Computed values

the Fm-3m GeTe(110)/Fd-3m ZnGa2O4(110) interface, fit 2 was studied in r²SCAN+rVV10 with HSE06 band edges, where its valence band discontinuity ΔEv (positive if higher in the film) equals 3.48 eV and its conduction band discontinuity ΔEc (positive if higher in the film) equals -0.653 eV.